Ag$_{2}$VF$_{6}$ (space group P4$_{2}$/mnm) by hybrid DFT (HSE06) -> computed band gap 2.88 eV